formula; case; theory; remark; result
amorphous In-Ga-Zn oxide (In:Ga:Zn = 2:3:1); metal atom (of those within 4 Å) whose 1s level changes most at interstitial H (charge +1); LAK on r2SCAN geometries; "such values missed their lab check, which had only other elements; a learned potential made the glass; some sites aren't minima in HSE06; some sites include a lasting rearrangement of the glass"; "absolute value of C_Q(¹¹⁵In), averaged over 12 In-occupied sites 217 MHz; ¹¹⁵In C_Q magnitude (min. of 12 In sites) 83 MHz; ¹¹⁵In quadrupole coupling e²qQ/h (C_Q), largest magnitude among 12 sites occupied by In 492 MHz; 1σ spread in the magnitude of C_Q(¹¹⁵In) across 12 In sites 115 MHz; average absolute ¹¹⁵In quadrupole coupling constant C_Q for the 3 sites where In is bonded to 5 O 357 MHz; average absolute ¹¹⁵In quadrupole coupling constant C_Q for the 8 sites where In is bonded to 6 O 164 MHz"
amorphous phase of In-Ga-Zn-O with 3:2:1 cation stoichiometry; nearest metal to an H on metal at an O vacancy holding one H (charge +1); LAK on r2SCAN geometries; "such values missed their lab check, which had only other elements; a learned potential made the glass; some sites include a lasting rearrangement of the glass"; "absolute value of C_Q(¹¹⁵In), averaged over 10 In-occupied sites 212 MHz; ¹¹⁵In C_Q magnitude (min. of 10 In sites) 79 MHz; ¹¹⁵In quadrupole coupling e²qQ/h (C_Q), largest magnitude among 10 sites occupied by In 340 MHz; 1σ spread in the magnitude of C_Q(¹¹⁵In) across 10 In sites 98 MHz; average of abs(C_Q) for indium-115 over the 4 sites where it is bound to 4 O and 1 H 184 MHz; average of abs(C_Q) for indium-115 over the 6 sites where it is bound to 5 O and 1 H 230 MHz"
amorphous indium-zinc oxide (2:1 In:Zn); metal atom (of those within 4 Å) whose 1s level changes most at interstitial H (charge +1); LAK on r2SCAN geometries; "such values missed their lab check, which had only other elements; a learned potential made the glass; some sites include a lasting rearrangement of the glass"; "absolute value of C_Q(¹¹⁵In), averaged over 18 In-occupied sites 242 MHz; ¹¹⁵In C_Q magnitude (min. of 18 In sites) 122 MHz; ¹¹⁵In quadrupole coupling e²qQ/h (C_Q), largest magnitude among 18 sites occupied by In 396 MHz; 1σ spread in the magnitude of C_Q(¹¹⁵In) across 18 In sites 72 MHz; average absolute ¹¹⁵In quadrupole coupling constant C_Q for the 11 sites where In is bonded to 5 O 258 MHz; average absolute ¹¹⁵In quadrupole coupling constant C_Q for the 6 sites where In is bonded to 6 O 217 MHz"
amorphous In-Ga-Zn oxide (In:Ga:Zn = 4:1:1); "metal with a share of the trapped electrons at interstitial H (charge -1; with two electrons trapped on metals)"; HSE06 on r2SCAN geometries; "such values missed their lab check, which had only other elements; a learned potential made the glass; some sites may ionize in a larger cell; some sites aren't minima in HSE06; most sites include a lasting rearrangement of the glass; most sites are probably less stable than at charge +1"; average absolute ¹¹⁵In quadrupole coupling constant C_Q for the 9 sites where In is bonded to 5 O 224 MHz
amorphous indium-gallium oxide (2:1 In:Ga); "metal with a share of the trapped electrons at interstitial H (charge -1; with two electrons trapped on metals)"; HSE06 on r2SCAN geometries; "such values missed their lab check, which had only other elements; a learned potential made the glass; some sites may ionize in a larger cell; some sites aren't minima in HSE06; some sites include a lasting rearrangement of the glass; most sites are probably less stable than at charge +1"; "absolute value of C_Q(¹¹⁵In), averaged over 48 In-occupied sites 288 MHz; ¹¹⁵In C_Q magnitude (min. of 48 In sites) 65 MHz; ¹¹⁵In quadrupole coupling e²qQ/h (C_Q), largest magnitude among 48 sites occupied by In 500 MHz; 1σ spread in the magnitude of C_Q(¹¹⁵In) across 48 In sites 102 MHz; average absolute ¹¹⁵In quadrupole coupling constant C_Q for the 8 sites where In is bonded to 3 O 335 MHz; average absolute ¹¹⁵In quadrupole coupling constant C_Q for the 27 sites where In is bonded to 4 O 292 MHz"
amorphous indium-zinc oxide (1:1 In:Zn); metal with a share of the trapped electrons at an O vacancy (charge 0); HSE06 on r2SCAN geometries; "such values missed their lab check, which had only other elements; a learned potential made the glass; some sites may ionize in a larger cell; some sites aren't minima in HSE06; some sites include a lasting rearrangement of the glass"; "absolute value of C_Q(¹¹⁵In), averaged over 26 In-occupied sites 243 MHz; ¹¹⁵In C_Q magnitude (min. of 26 In sites) 94 MHz; ¹¹⁵In quadrupole coupling e²qQ/h (C_Q), largest magnitude among 26 sites occupied by In 442 MHz; 1σ spread in the magnitude of C_Q(¹¹⁵In) across 26 In sites 88 MHz; average absolute ¹¹⁵In quadrupole coupling constant C_Q for the 10 sites where In is bonded to 3 O 273 MHz; average absolute ¹¹⁵In quadrupole coupling constant C_Q for the 10 sites where In is bonded to 4 O 246 MHz"